Simulation summary

compound & space group & system & functional & remark & result & experiment \\
\hline
In₄Se₃S & R3m, No. 160 & -0.5% [11-20] uniaxial strain & HSE06+D3(BJ) & - & calculated smallest direct gap 1.279 eV; energy relative to the unstrained cell 0.143 meV/atom; uniaxial stress, positive in tension -0.333 GPa & - \\
BaPb₃S₄ & Cmmm, No. 65 & -1.6% [010] uniaxial strain & DSH & - & calculated smallest direct gap 1.358 eV & - \\
NaKPdH₂ & I4mm, No. 107 & - & HSE & - & calculated smallest direct gap 1.525 eV & - \\
KBiTi₂O₆ & P4mm, No. 99 & - & HSE & - & calculated smallest direct gap 4.093 eV & K0.5Bi0.5TiO3 (alloy, P4mm): optical gap 3.01 eV (ceramic, direct, (αhν)^2 plot, UV-visible Tauc plot) \\
AlBN2 & R3m & +1.6% uniaxial strain along [0001] & rMGGAC & - & calculated smallest direct gap 4.793 eV & - \\
sulfur (S) & C222₁, No. 20 & -0.75% equibiaxial strain in (001) & GLLB-SC & - & calculated smallest direct gap 3.134 eV & - \\
In₃Al₂P₂As₃ & R3m, No. 160 & -1% equibiaxial strain in (0001) & HSE & - & calculated smallest direct gap 1.239 eV; energy relative to the unstrained cell 2.351 meV/atom; mean in-plane stress, positive in tension -1.521 GPa & - \\
SnBi2Se2Te2 & R3m & +0.8% biaxial strain in the (0001) plane & rVV10 & doubtful: the gap is so narrow that the bands may be crossed or inverted & calculated smallest direct gap 0.041 eV & - \\
BeCd₃Te₃S & Cm, No. 8 & constrained to the BeZn₃Te₃S lattice & B3LYP & - & calculated smallest direct gap 2.554 eV & - \\
Ba₂STe & R-3m, No. 166 & - & SOGGA & - & calculated smallest direct gap 1.696 eV & - \\
hawleyite (cadmium sulphide) & - & - & HSE & - & calculated smallest direct gap 1.898 eV & band gap 2.42 eV (sphalerite, 298 K) \\
chalcopyrite CuBSe₂ & - & -4.5% [001] uniaxial strain & r²SCAN & - & calculated smallest direct gap 1.437 eV & - \\